With HSEsol, we obtain for CaGa<sub>6</sub> in No. 123 (lattice fixed to that of SrGa<sub>6</sub>) a N(E) within ~0.2 eV of E<sub>F</sub> of 0.262 states/eV per atom. Calculations on CrAl in No. 221 with GW (G0W0 from PBEsol) (remark: not the ground state) yield a N(E) within ~0.2 eV of E<sub>F</sub> of 0.515 states/eV per atom and a spin polarization near the Fermi level of -11.63 %.